RPBE run on a Ge dangling bond (backed by two Ge and one O) near the interface of GeO2 on Ge(001), 0.9 Å into the Ge from interface 1, total charge 0, reaction: Ge• + HF → Ge-F + H (remark: one path at one site in one model; an end point may not be fully relaxed; the path dips below its start; not checked against measurements) finished: ΔEIS vs. DB⁰ + HF(g) = 0.47 eV
DFT-r2SCAN run on As_2O≡Ga• defect near the interface of Al2O3 on cation-ended In0.5Ga0.5As(001), 0.5 Å into the In0.5Ga0.5As from interface 1, the upper cation-terminated (001) face of In0.5Ga0.5As against Al2O3, total charge 0, reaction: Ga• + HF → Ga-F + H (remark: one path at one site in one model; the released atom ends up bonded, not free; an end point may not be fully relaxed; the path dips below its start; the reactants have a lower arrangement; not checked against measurements) finished: ΔEIS vs. DB⁰ + HF(g) = -0.43 eV